Formula, Space group, Case, Theory, Remark, Formation energy [eV]
ZrMo2N3, P63/mcm, "neutral Mo vacancy, 36-atom cell, from the pure elements", MACE-MPA-0 (machine-learned potential), -, 0.45
MnMg₅S₆, C2/m, "neutral missing magnesium atom (site 2 of 3), 36 atoms per supercell, pure elements as reference", SCAN+rVV10, doubtful: it includes the strain energy of another functional's geometry, 4.12
TiNiLa₂O₆, R3̄, "neutral missing oxygen atom, 30 atoms per supercell, pure elements as reference", PBEsol, not the ground state; doubtful, 4.53
Cu₃Ca₂Ge, P6₃/mmc, "neutral missing germanium atom, 36 atoms per supercell, pure elements as reference", PBEsol, -, 2.59
Fe₈MoHf₃, Cm, "neutral missing iron atom (site 2 of 4), 36 atoms per supercell, pure elements as reference", SevenNet-l3i5 (machine-learned potential), -, 1.99
ZnSnTe₂, -, "neutral missing tellurium atom (next to 3 Sn) in a sheet, 36 atoms per supercell, pure elements as reference", PBEsol, -, 1.71
ordered Ga₂.₅Al₀.₅N₂P, P3, "neutral missing phosphorus atom (next to 1 Al and 3 Ga), 36 atoms per supercell, pure elements as reference", r2SCAN, -, 2.83
Hf3Zr2Se6Te4, P3m1, "neutral Se vacancy (site 1 of 6), 45-atom cell, from the pure elements", r2SCAN+D3(BJ), -, 4.15
Co3Pt, I4/mmm, "neutral Co vacancy (site 3 of 3), 32-atom cell, Co-rich", HSE06, doubtful: it includes the strain energy of another functional's geometry, 0.06
Zr₄C₃P, P6₃/mmc, "neutral missing carbon atom (site 1 of 2), 48 atoms per supercell, pure elements as reference", PBEsol, -, 1.49
IrAsTe, P2₁3, "neutral iridium-on-tellurium antisite, 48 atoms per supercell, pure elements as reference", r2SCAN, -, 3.31
cubic CdCsCl₃, -, "neutral missing cesium atom, 40 atoms per supercell, pure elements as reference", PBEsol, -, 5.41
SnPb₂Mg₂S₅, R3m, "neutral missing sulfur atom (site 5 of 5), 30 atoms per supercell, pure elements as reference", r2SCAN, -, 2.88
PbCa₂, Pnma, "neutral missing calcium atom (13-fold site), supercell of 24 atoms, under lead-rich conditions", BEEF-vdW, doubtful: it includes the strain energy of another functional's geometry, 0.65
NbTa₈, I4/mmm, "neutral oxygen in an interstitial position, supercell of 27 atoms, under niobium-rich conditions", r2SCAN+rVV10, doubtful: it includes the strain energy of another functional's geometry, -4.41
PtTi₆Ge₂, P6̄2m, "neutral missing germanium atom, 27 atoms per supercell, pure elements as reference", PBEsol, -, 4.07
Zn₃AuSr, I4mm, "neutral missing gold atom, 25 atoms per supercell, pure elements as reference", r2SCAN+SOC, -, 1.64
Ni₂Ta₃, I4/mmm, "neutral tantalum-on-nickel antisite, supercell of 25 atoms, under tantalum-rich conditions", HSE06, doubtful: it includes the strain energy of another functional's geometry, 1.59
Sn₂Cs₂O₃, R3̄m, "neutral missing oxygen atom, 28 atoms per supercell, pure elements as reference", rMS-RPBEl, doubtful: it includes the strain energy of another functional's geometry, 3.65
SnCuPd₂, P4/mmm, "neutral missing copper atom, 32 atoms per supercell, pure elements as reference", HSE06, doubtful: it includes the strain energy of another functional's geometry, 0.48
Pt9Pd2Au, P4/mmm, "neutral Pd-on-Pt antisite (site 1 of 4), 24-atom cell, from the pure elements", SCAN+rVV10, doubtful: it includes the strain energy of another functional's geometry, -0.28
Al₃Hf₁₂Mg, P4/mmm, "neutral magnesium-on-aluminum antisite (site 1 of 2), 32 atoms per supercell, pure elements as reference", TM, doubtful: it includes the strain energy of another functional's geometry, 1.17
ordered Hg₀.₂Zn₀.₈Se₀.₄Te₀.₆, Cm, "neutral missing selenium atom (next to 1 Hg and 3 Zn), 30 atoms per supercell, pure elements as reference", r2SCAN+rVV10, -, 1.93
Al₆CuPt₃, P3m1, "neutral interstitial platinum, 40 atoms per supercell, pure elements as reference", PET-OMat-S (machine-learned potential), -, -1.58